the reaction CH3CH2CH2* → CH3CHCH2* + H* on Si-terminated MnP-type RhSi(011) (axes b < a < c) was studied in harmonic transition-state theory on RPBE//rev-vdW-DF2, where its log10 k<sub>fwd</sub> (s⁻¹) at 200 °C equals 0.7, its log10 k<sub>fwd</sub> (s⁻¹) at 300 °C equals 2.9, its log10 k<sub>fwd</sub> (s⁻¹) at 400 °C equals 4.5 and its log10 of the backward rate constant in site⁻¹ s⁻¹ at 300 °C and unit coverages equals 8.4.